Calculated properties

formula & symmetry & system & method & remark & result \\
\hline
C4 Ta1 W1 Zr2 & P2/m & - & HSE06 & - & density of states N(E) averaged over approximately EF ± 0.2 eV 0.245 states/eV per atom \\
Ir1 Ru1 & Pmma & - & r2SCAN & - & density of states N(E) averaged over approximately EF ± 0.2 eV 0.878 states/eV per atom; average Fermi velocity 5.257 10⁵ m/s; ħω_p (directional average) 8.309 eV; ρ0λ averaged over transport directions 4.899 10⁻¹⁶ Ω m² \\
1T-platinum(IV) selenide & P-3m1 & +1.5% strain applied along the [11-20] axis & MS1 & - & density of states N(E) averaged over approximately EF ± 0.2 eV 0.156 states/eV per atom; average Fermi velocity 3.451 10⁵ m/s \\
MgHfPtZn & F-43m & - & PBEsol & - & density of states N(E) averaged over approximately EF ± 0.2 eV 0.452 states/eV per atom; average Fermi velocity 4.301 10⁵ m/s; G_VRH 49.47 GPa; modulus of elasticity (Hill average) 132.2 GPa; elastic constant C11 166.1 GPa; elastic constant C12 118.4 GPa \\
Ba3SrN4Br2 & P1 & on the lattice of Ba3SrN4I2 & HSE06 & - & density of states N(E) averaged over approximately EF ± 0.2 eV 0.152 states/eV per atom \\
Cu1 Mg1 Sr1 & P4/nmm & - & HISS & - & density of states N(E) averaged over approximately EF ± 0.2 eV 0.643 states/eV per atom \\
Ga4 Pt2 Sc1 Sr1 & Amm2 & - & OFR2 & - & density of states N(E) averaged over approximately EF ± 0.2 eV 0.494 states/eV per atom \\
Ag1 H6 Li1 Ru1 & P-6m2 & - & SCAN & - & density of states N(E) averaged over approximately EF ± 0.2 eV 0.282 states/eV per atom \\
Ag1 Au1 In1 Mg1 & F-43m & - & r2SCAN & - & density of states N(E) averaged over approximately EF ± 0.2 eV 0.218 states/eV per atom; average Fermi velocity 13.81 10⁵ m/s; ħω_p (directional average) 7.722 eV; ρ0λ averaged over transport directions 11.73 10⁻¹⁶ Ω m² \\
As1 La2 P4 Sc3 & Imm2 & +2.4% equibiaxial strain in (010), other strain components zero & HSE06 & - & density of states N(E) averaged over approximately EF ± 0.2 eV 0.045 states/eV per atom; total energy per atom referenced to zero strain 16.86 meV per atom; avg. in-plane stress (+ = tension) 4.647 GPa \\
Fe2 Gd1 Si2 & I4/mmm & - & HSE06 & doubtful & density of states N(E) averaged over approximately EF ± 0.2 eV 0.309 states/eV per atom; near-EF spin polarization 17.93 %; maximum site-projected spin moment 7.219 μB \\
Nb1 Se4 Zr1 & P2/m & - & HSE06 & - & density of states N(E) averaged over approximately EF ± 0.2 eV 0.368 states/eV per atom \\
Fe1 In1 Rh2 & P4/mmm & -4.5% strain applied along the [100] axis & AM05 & - & density of states N(E) averaged over approximately EF ± 0.2 eV 0.776 states/eV per atom; average Fermi velocity 2.637 10⁵ m/s; near-EF spin polarization -60.89 %; maximum site-projected spin moment 3.160 μB \\
Cu2 Ni1 Sn1 & P4/mmm & - & LDA & - & density of states N(E) averaged over approximately EF ± 0.2 eV 0.414 states/eV per atom; average Fermi velocity 7.482 10⁵ m/s \\
vanadium monohydride & Cccm & at the lattice parameters of TaH & vdW-DF3-opt2 & - & density of states N(E) averaged over approximately EF ± 0.2 eV 0.497 states/eV per atom; average Fermi velocity 3.108 10⁵ m/s \\
Au3 B2 Y1 & P6/mmm & at the lattice parameters of YIr3B2 & AM05 & - & density of states N(E) averaged over approximately EF ± 0.2 eV 0.475 states/eV per atom \\